We ran optB88-vdW on MoSTe [R3m] and found that its lowest optical-branch frequency at the BZ center (negative for an imaginary mode) is 154.5 cm^-1.

We ran EAM (force field) on NiPt2Co [P3m1] and found that its lowest optical-branch frequency at the BZ center (negative for an imaginary mode) is 61.29 cm^-1.

When SbInSe2Te [R3m] is calculated with SevenNet-l3i5+D3(BJ) (machine-learned potential), the lowest optical-branch frequency at the BZ center (negative for an imaginary mode) is 43.64 cm^-1.

We ran PET-OMat-S (machine-learned potential) on TaNb4C2N3 [P-6m2] and found that its lowest optical-branch frequency at the BZ center (negative for an imaginary mode) is 83.56 cm^-1.

When InSc3N4 [Pm-3m] (at 15 GPa) is calculated with MACE-MPA-0 (machine-learned potential), the lowest optical-branch frequency at the BZ center (negative for an imaginary mode) is 171.5 cm^-1.

When ScGa2AlO6 [R3] is calculated with SevenNet-l3i5 (machine-learned potential), the lowest optical-branch frequency at the BZ center (negative for an imaginary mode) is 157.7 cm^-1.

When silver chromium disulfide (AgCrS2) [R3m] (-2% biaxial strain in the (0001) plane) is calculated with PET-OMat-S (machine-learned potential), the lowest optical-branch frequency at the BZ center (negative for an imaginary mode) is 26.60 cm^-1.

We ran PET-MAD-S 1.6+D3(BJ) (machine-learned potential) on NbTaN2 [Imm2] and found that its lowest optical-branch frequency at the BZ center (negative for an imaginary mode) is 189.2 cm^-1.

When a two-dimensional (2D) nanosheet of WMoTe4 (+1.5% biaxial strain in its plane) is calculated with LDA, the lowest optical-branch frequency at the BZ center (negative for an imaginary mode) is 71.98 cm^-1.

We ran Stillinger-Weber (force field) on ZnCdSe2 [P3m1] and found that its lowest optical-branch frequency at the BZ center (negative for an imaginary mode) is 73.70 cm^-1.

We ran Stillinger-Weber (force field) on Cd2SeS [P-4m2] (+0.75% biaxial strain in the (001) plane) and found that its lowest optical-branch frequency at the BZ center (negative for an imaginary mode) is 117.6 cm^-1.

When TaInS2Se2 [Pm] (+1% biaxial strain in the (100) plane) is calculated with PET-MAD-S 1.6+D3(BJ) (machine-learned potential), the lowest optical-branch frequency at the BZ center (negative for an imaginary mode) is -55.23 cm^-1.